Simulation summary

At the PBEsol level, AlN in the zinc blende structure with calcium occupying 12.5% of the cation sites and compensating vacancies at 4.17% of the nitrogen sites (stress-free, one quasi-random Al42Ca6N46 cell) (remark: not checked against measurements) shows a ΔE vs. wurtzite (B4) of 104.3 meV per formula unit.
According to PBEsol, layered hexagonal (held flat) AlN with Zn on 4.17% of the cation sites and Ge on 4.17% of the cation sites (stress-free, one quasi-random Al44Zn2Ge2N48 cell) (remark: not checked against measurements) has a ΔE vs. wurtzite (B4) of 218.9 meV per formula unit.
According to PBEsol, rock salt GaN with Mg on 12.5% of the cation sites and Mo on 4.17% of the cation sites (stress-free, one quasi-random Ga40Mg6Mo2N48 cell) (remark: the same calculation in r2SCAN+rVV10 missed its lab check) has a ΔE vs. wurtzite (B4) of 594.7 meV per formula unit.
At the r²SCAN level, Ca-Ge co-doped h-BN-like GaN (25% Ca, 25% Ge of cation sites), constrained to be planar (stress-free, one quasi-random Ga24Ca12Ge12N48 cell) (remark: not checked against measurements) shows a ΔE vs. wurtzite (B4) of 348.1 meV per formula unit.
According to LDA, layered hexagonal (held flat) AlN with Be on 16.7% of the cation sites and Sn on 16.7% of the cation sites (stress-free, one quasi-random Al32Be8Sn8N48 cell) (remark: not checked against measurements) has a ΔE vs. wurtzite (B4) of 270.4 meV per formula unit.
At the LDA level, vacancy-compensated Y-doped ZnO in the layered hexagonal phase, kept flat, with 8.33% Y and 4.17% vacancies per cation site (stress-free, one quasi-random Zn42Y4O48 cell) (remark: not checked against measurements) shows a ΔE vs. wurtzite (B4) of 119.1 meV per formula unit.
According to HSE06 on r2SCAN+rVV10 geometries, rs-AlN with 12.5 cation% Mg and 12.5 cation% Hf (stress-free, one quasi-random Al36Mg6Hf6N48 cell) (remark: the same calculation in r2SCAN+rVV10 missed its lab check) has a ΔE vs. wurtzite (B4) of 139.3 meV per formula unit.
According to PBEsol, AlN in the zinc blende structure with magnesium occupying 6.25% of the cation sites and compensating vacancies at 2.08% of the nitrogen sites (stress-free, one quasi-random Al45Mg3N47 cell) (remark: not checked against measurements) has a ΔE vs. wurtzite (B4) of 41.4 meV per formula unit.